a-Hf$_{0.54}$Sc$_{0.25}$Zr$_{0.21}$O$_{1.875}$
functional: r2SCAN+rVV10
remark: a learned potential made the glass
harmonic vibrational heat capacity per unit mass at 100 K: 0.137 kJ/(kg K)
harmonic vibrational heat capacity per unit mass at 150 K: 0.212 kJ/(kg K)
harmonic vibrational heat capacity per unit mass at 200 K: 0.271 kJ/(kg K)
harmonic vibrational heat capacity per unit mass at 250 K: 0.315 kJ/(kg K)
harmonic vibrational heat capacity per unit mass at 300 K: 0.347 kJ/(kg K)
harmonic vibrational heat capacity per unit mass at 400 K: 0.387 kJ/(kg K)

a-O$_{0.4545}$Si$_{0.3636}$N$_{0.1818}$, As on the Si site
functional: HSE06 hybrid DFT
remark: this method missed its lab check in oxides; a learned potential made the glass; HSE06 spreads holes too much in silica
standard deviation over sites of the vertical charge transition level above the VBM, charge +1 to 0: 0.41 eV
standard deviation over sites of the vertical charge transition level above the VBM, charge 0 to -1: 0.45 eV

amorphous Ta72W28 oxide
functional: r2SCAN+rVV10
remark: a learned potential made the glass
mass per unit volume: 6.76 g/cc

amorphous Al80Mg14Ta6 oxide
functional: r2SCAN+rVV10
remark: a learned potential made the glass
mean Born effective charge of aluminum: 2.74 e
mean Born effective charge of magnesium: 2.07 e
mean Born effective charge of oxygen: -1.86 e
mean Born effective charge of tantalum: 4.85 e

a-Zr$_{0.41}$Ti$_{0.25}$La$_{0.23}$Sr$_{0.11}$O$_{1.775}$
functional: r2SCAN+rVV10
remark: a learned potential made the glass
harmonic vibrational heat capacity per unit mass at 100 K: 0.192 kJ/(kg K)
harmonic vibrational heat capacity per unit mass at 150 K: 0.289 kJ/(kg K)
harmonic vibrational heat capacity per unit mass at 200 K: 0.362 kJ/(kg K)
harmonic vibrational heat capacity per unit mass at 250 K: 0.414 kJ/(kg K)
harmonic vibrational heat capacity per unit mass at 300 K: 0.452 kJ/(kg K)
harmonic vibrational heat capacity per unit mass at 400 K: 0.499 kJ/(kg K)

amorphous Zr80Hf20 oxide
functional: r2SCAN+rVV10
remark: a learned potential made the glass
harmonic vibrational heat capacity per unit mass at 500 K: 0.476 kJ/(kg K)
harmonic vibrational heat capacity per unit mass at 600 K: 0.491 kJ/(kg K)

a-Ge$_{0.28}$Sb$_{0.36}$Te$_{0.17}$S$_{0.19}$
functional: r2SCAN+rVV10
remark: a learned potential made the glass; its conductivities tend to be high
minimum thermal conductivity at 300 K (Cahill-Pohl model): 0.34 W/(m·K)
Cahill-Pohl minimum thermal conductivity at high temperature: 0.34 W/(m·K)
longitudinal acoustic velocity: 2.79 km/s
shear sound velocity: 1.53 km/s

amorphous Si62Ca38 oxynitride with 18% N
functional: r2SCAN+rVV10
remark: a learned potential made the glass
harmonic vibrational heat capacity per unit mass at 100 K: 0.272 kJ/(kg K)
harmonic vibrational heat capacity per unit mass at 150 K: 0.425 kJ/(kg K)
harmonic vibrational heat capacity per unit mass at 200 K: 0.547 kJ/(kg K)
harmonic vibrational heat capacity per unit mass at 250 K: 0.644 kJ/(kg K)
harmonic vibrational heat capacity per unit mass at 300 K: 0.723 kJ/(kg K)
harmonic vibrational heat capacity per unit mass at 400 K: 0.838 kJ/(kg K)

a-O$_{0.6667}$Hf$_{0.1667}$Si$_{0.1667}$, O vacancy, mean value for the sites sampled
functional: HSE06 hybrid DFT
remark: this method missed its lab check; a learned potential made the glass
vertical charge transition level above the VBM, charge -1 to 0: 3.66 eV
energy separation from the vertical -1 → 0 level up to the conduction band edge: 2.28 eV
vertical charge transition level above the VBM, charge -2 to -1: 3.61 eV
energy separation from the vertical -2 → -1 level up to the conduction band edge: 2.34 eV

a-Si$_{0.89}$Zr$_{0.11}$O$_{2}$
functional: r2SCAN+rVV10
remark: a learned potential made the glass; the cells have voids
minimum thermal conductivity at 300 K (Cahill-Pohl model): 0.97 W/(m·K)
Cahill-Pohl minimum thermal conductivity at high temperature: 1.1 W/(m·K)
longitudinal acoustic velocity: 5.45 km/s
shear sound velocity: 3.29 km/s

amorphous Ta95W5 oxide
functional: r2SCAN with HSE06's shift
remark: a learned potential made the glass
computed E$_{g}$ (Tauc): 4.460 eV
refractive index (633 nm): 2.129

a-Ge$_{0.35}$As$_{0.3}$Se$_{0.35}$
functional: r2SCAN+rVV10
remark: a learned potential made the glass; this method failed its lab check; its conductivities tend to be low
thermal conductivity (Allen-Feldman, 100 K): 0.164 W/(m·K)
thermal conductivity (Allen-Feldman, 150 K): 0.176 W/(m·K)
thermal conductivity (Allen-Feldman, 200 K): 0.181 W/(m·K)
thermal conductivity (Allen-Feldman, 250 K): 0.184 W/(m·K)
thermal conductivity (Allen-Feldman, 400 K): 0.187 W/(m·K)
thermal conductivity (Allen-Feldman, 500 K): 0.188 W/(m·K)

amorphous Al76Zr24 oxynitride with 40% N
functional: r2SCAN+rVV10
remark: a learned potential made the glass
density (d): 3.850 g/cc
Young modulus: 173.141 GPa
average cation CN: 4.607
average bond length: 1.937 Å
formation energy per atom: -2.498 eV atom⁻¹

a-Si$_{0.62}$Mg$_{0.31}$Ti$_{0.07}$O$_{1.69}$
functional: HSE06 hybrid DFT
remark: a learned potential made the glass
computed band gap (tail states included): 4.706 eV

a-O$_{0.4545}$Hf$_{0.1818}$Si$_{0.1818}$N$_{0.1818}$, H on the O site, mean value for the sites sampled
functional: r2SCAN meta-GGA
remark: the same calculation in HSE06 failed its lab check in oxides; a learned potential made the glass
(+1/0) charge transition level above the VBM: 2.92 eV
(0/-1) charge transition level above the VBM: 2.04 eV
(+1/-1) charge transition level above the VBM: 2.48 eV

a-SiAlBO$_{x}$N$_{y}$ (Si:Al:B = 56:22:22, O:N = 78:22)
functional: r2SCAN+rVV10
remark: a learned potential made the glass
clamped-ion relative permittivity: 2.58
static permittivity ε$_{s}$: 5.05

a-Si$_{0.4}$N$_{0.4}$O$_{0.2}$, H on the O site, mean value for the sites sampled
functional: HSE06 hybrid DFT
remark: this method failed its lab check in oxides; a learned potential made the glass
Hubbard correlation energy U_eff of the center with charge 0: -0.37 eV

a-Ge$_{0.21}$Te$_{0.51}$Se$_{0.28}$
functional: r2SCAN+rVV10
remark: a learned potential made the glass; this method failed its lab check; its conductivities tend to be low
thermal conductivity (Allen-Feldman, 100 K): 0.117 W/(m·K)
thermal conductivity (Allen-Feldman, 150 K): 0.121 W/(m·K)
thermal conductivity (Allen-Feldman, 200 K): 0.123 W/(m·K)
thermal conductivity (Allen-Feldman, 250 K): 0.124 W/(m·K)
thermal conductivity (Allen-Feldman, 400 K): 0.125 W/(m·K)
thermal conductivity (Allen-Feldman, 500 K): 0.125 W/(m·K)

a-Ge$_{0.17}$Te$_{0.32}$S$_{0.51}$
functional: r2SCAN meta-GGA
remark: a learned potential made the glass
ε(0): 12.439

a-Al$_{0.51}$B$_{0.49}$O$_{1.5}$
functional: r2SCAN+rVV10
remark: a learned potential made the glass; this method failed its lab check; its conductivities tend to be low
k$_{AF}$ (T = 300 K): 0.923 W/(m·K)
thermal diffusivity (300 K): 0.440 mm²/s

a-SiYBO$_{x}$N$_{y}$ (Si:Y:B = 45:35:20, O:N = 80:20)
functional: r2SCAN+rVV10
remark: a learned potential made the glass
clamped-ion relative permittivity: 3.13
static permittivity ε$_{s}$: 9.82

a-O$_{0.5714}$Al$_{0.2857}$Mg$_{0.1429}$, Cl on the O site
functional: HSE06 hybrid DFT
remark: this method missed its lab check; a learned potential made the glass; only 2 of 6 sites gave a value
standard deviation over sites of the vertical charge transition level above the VBM, charge 0 to +1: 1.52 eV

a-Zn$_{0.51}$Sn$_{0.49}$O$_{1.49}$
functional: r2SCAN with HSE06's shift
remark: a learned potential made the glass
refractive index (633 nm): 2.059

a-Si$_{0.67}$La$_{0.33}$O$_{1.835}$
functional: HSE06 hybrid DFT
remark: a learned potential made the glass
computed band gap (tail states included): 5.768 eV